Computed values

crystal  system  theory  remark  result
gaseous SbH2(OSiMe3)  name: dihydrido(trimethylsiloxo)antimony  binary-encounter-Bethe (BEB) theory on Hartree-Fock orbitals with an ωB97M-V threshold  this method missed its lab check  total electron ionization (EI) cross-section maximum 17.9 Å²
gaseous RhFCl2  name: dichlorofluororhodium  binary-encounter-Bethe (BEB) theory on G0W0 levels//ωB97X-D3(BJ)  not checked against measurements  total electron ionization (EI) cross-section maximum 12.9 Å²; energy of the electron-impact ionisation cross-section maximum 82 eV
gaseous RhBr(CO)  name: bromo(carbonyl)rhodium  binary-encounter-Bethe (BEB) theory on G0W0 levels//ωB97X-D3(BJ)  not checked against measurements  total electron ionization (EI) cross-section maximum 13.3 Å²; energy of the electron-impact ionisation cross-section maximum 72 eV
gaseous V(NtBu)I3  name: (tert-butylimido)triiodovanadium  binary-encounter-Bethe (BEB) theory on G0W0 levels//ωB97X-D3(BJ)  not checked against measurements  total electron ionization (EI) cross-section maximum 33.5 Å²; energy of the electron-impact ionisation cross-section maximum 63 eV
gaseous SnH2Br  name: bromodihydridotin  binary-encounter-Bethe (BEB) theory on Hartree-Fock orbitals with an ωB97M-V threshold  this method missed its lab check  total electron ionization (EI) cross-section maximum 9.13 Å²
gaseous BBr3(OMe2)  name: tribromo(dimethyl ether)boron  binary-encounter-Bethe (BEB) theory on G0W0 levels//ωB97X-D3(BJ)  this method missed its lab check  total electron ionization (EI) cross-section maximum 22.9 Å²
gaseous TeCl(NEtMe)  name: chloro(ethylmethylamido)tellurium  binary-encounter-Bethe (BEB) theory on G0W0 levels//ωB97X-D3(BJ)  this method missed its lab check  total electron ionization (EI) cross-section maximum 20.3 Å²
gaseous ZrCl3(dmae)  name: trichloro(2-dimethylaminoethoxo)zirconium  binary-encounter-Bethe (BEB) theory on Hartree-Fock orbitals with an ωB97M-V threshold  not checked against measurements  total electron ionization (EI) cross-section maximum 25.5 Å²; energy of the electron-impact ionisation cross-section maximum 78 eV
gaseous GaMe3(OH2)  name: aquatrimethylgallium  binary-encounter-Bethe (BEB) theory on Hartree-Fock orbitals with an ωB97M-V threshold  this method missed its lab check  total electron ionization (EI) cross-section maximum 14.6 Å²
gaseous LaMe2(OH)  name: hydroxodimethyllanthanum  binary-encounter-Bethe (BEB) theory on G0W0 levels//ωB97X-D3(BJ)  not checked against measurements  total electron ionization (EI) cross-section maximum 16.2 Å²; energy of the electron-impact ionisation cross-section maximum 68 eV
gaseous GeEt  name: ethylgermanium  binary-encounter-Bethe (BEB) theory on G0W0 levels//ωB97X-D3(BJ)  this method missed its lab check  total electron ionization (EI) cross-section maximum 10.7 Å²
gaseous ZnHMe  name: hydrido(methyl)zinc  binary-encounter-Bethe (BEB) theory on Hartree-Fock orbitals with an ωB97M-V threshold  this method missed its lab check  total electron ionization (EI) cross-section maximum 6.42 Å²
gaseous AuI2  name: gold diiodide  binary-encounter-Bethe (BEB) theory on G0W0 levels//ωB97X-D3(BJ)  not checked against measurements  total electron ionization (EI) cross-section maximum 17.3 Å²; energy of the electron-impact ionisation cross-section maximum 60 eV
gaseous CuH(vtms)  name: hydrido(vinyltrimethylsilane)copper  binary-encounter-Bethe (BEB) theory on G0W0 levels//ωB97X-D3(BJ)  not checked against measurements  total electron ionization (EI) cross-section maximum 21.6 Å²; energy of the electron-impact ionisation cross-section maximum 80 eV
gaseous AlMe2(NC4H8)  name: dimethyl(pyrrolidino)aluminium  binary-encounter-Bethe (BEB) theory on G0W0 levels//ωB97X-D3(BJ)  this method missed its lab check  total electron ionization (EI) cross-section maximum 23.4 Å²
gaseous WCl4(OH)  name: tetrachloro(hydroxo)tungsten  binary-encounter-Bethe (BEB) theory on G0W0 levels//ωB97X-D3(BJ)  not checked against measurements  total electron ionization (EI) cross-section maximum 20.4 Å²; energy of the electron-impact ionisation cross-section maximum 72 eV
gaseous ScOBr  name: bromooxoscandium  binary-encounter-Bethe (BEB) theory on G0W0 levels//ωB97X-D3(BJ)  not checked against measurements  total electron ionization (EI) cross-section maximum 10.3 Å²; energy of the electron-impact ionisation cross-section maximum 70 eV
gaseous GaFI  name: fluoroiodogallium  binary-encounter-Bethe (BEB) theory on G0W0 levels//ωB97X-D3(BJ)  this method missed its lab check  total electron ionization (EI) cross-section maximum 9.37 Å²
gaseous SbMe2(NEt2)  name: (diethylamido)dimethylantimony  binary-encounter-Bethe (BEB) theory on Hartree-Fock orbitals with an ωB97M-V threshold  this method missed its lab check  total electron ionization (EI) cross-section maximum 23.6 Å²
gaseous PCl2(OtBu)  name: (tert-butoxy)dichlorophosphine  binary-encounter-Bethe (BEB) theory on Hartree-Fock orbitals with an ωB97M-V threshold  this method missed its lab check  total electron ionization (EI) cross-section maximum 20.2 Å²
gaseous POCl2  name: dichlorooxophosphorus  binary-encounter-Bethe (BEB) theory on G0W0 levels//ωB97X-D3(BJ)  this method missed its lab check  total electron ionization (EI) cross-section maximum 10.8 Å²
gaseous CoF4  name: cobalt tetrafluoride  binary-encounter-Bethe (BEB) theory on G0W0 levels//ωB97X-D3(BJ)  not checked against measurements  total electron ionization (EI) cross-section maximum 7.87 Å²; energy of the electron-impact ionisation cross-section maximum 124 eV
gaseous PH(NEtMe)2  name: bis(ethylmethylamino)phosphine  binary-encounter-Bethe (BEB) theory on Hartree-Fock orbitals with an ωB97M-V threshold  this method missed its lab check  total electron ionization (EI) cross-section maximum 24.1 Å²
gaseous Se(tBu)Cl  name: (tert-butyl)chloroselenium  binary-encounter-Bethe (BEB) theory on G0W0 levels//ωB97X-D3(BJ)  this method missed its lab check  total electron ionization (EI) cross-section maximum 19.6 Å²